Simulation summary

cubic SnFeV (F$\bar{4}$3m, no. 216) / r2SCAN / net magnetization 0.3 Bohr magnetons per atom
TlIn3O3(OH)5F (Pmn21) / HSE06+D3 / calculated energy gap 2.3 eV
RaPb2TeSe2 (P-3m1) / r2SCAN / ε$_∞$ (r2SCAN) 11.39
rhombohedral WScN$_3$ (R3c, no. 161) / the study of doping limits (r2SCAN, against HSE06's band edges) / n-type doping limit (E$_{CBM}$ − E$_F$) 0.13 eV / p-type doping limit above the VBM 1.59 eV / higher of the two doping limits, each measured into the gap from its band edge 1.59 eV
rhombohedral CuSiAsS(0001) (R3m, no. 160) / r2SCAN (remark: may be polar) / surface energy 0.5 J/m2
trigonal Ir$_{16}$Sr$_7$LiO$_{48}$(0001) (P31m, no. 157) / r2SCAN / surface energy 0.7 J/m2
hexagonal VTa$_3$P$_4$ (P6$_3$/mmc, no. 194), non-spin-polarized / r2SCAN / mean atomic volume 15 Å³ per atom
A15 SnMo$_3$(2 1 0) (Pm$\bar{3}$n, no. 223) / PBEsol / surface energy 2.5 J/m2
monoclinic SnMgNa$_2$Si$_4$O$_{12}$(2 0 $\bar{1}$) (C2, no. 5) / r2SCAN / surface energy 2.3 J/m2
orthorhombic PtNiSi$_2$ (Pmc2$_1$, no. 26), H$_\text{i}$ / r2SCAN / change in the cell's net magnetic moment due to a single hydrogen interstitial 0.00 Bohr magnetons
wulfenite (lead molybdenum oxide) / r2SCAN / bulk modulus B$_0$ 76 GPa; vs lab value: bulk modulus 64 GPa (scheelite, 298 K, isothermal, K' fixed at 4, high-pressure X-ray diffraction)
Sc5Th2Zr3C2N8 (Cm) / r2SCAN / density 6.92 g/cc / energy above the convex hull of competing phases 108 meV per atom / cohesive energy per atom 6.88 eV atom⁻¹ / DOS at E$_F$ 0.20 per eV per atom
hexagonal Zr$_2$ScZnN$_2$ (P6$_3$/mmc, no. 194) / r2SCAN / bulk modulus B$_0$ 154 GPa
monoclinic SnRhBr$_5$ (P2$_1$, no. 4) / HSE06 / calculated min. direct gap 2.85 eV
orthorhombic Y$_2$LaSbN (Cmcm, no. 63) / r2SCAN / density 6.27 g/cc / cohesive energy per atom 5.12 eV atom⁻¹ / DOS at E$_F$ 0.414 per eV per atom
monoclinic ZrScMgLi$_3$N$_4$ (Cm, no. 8) / r2SCAN / bulk modulus B$_0$ 139 GPa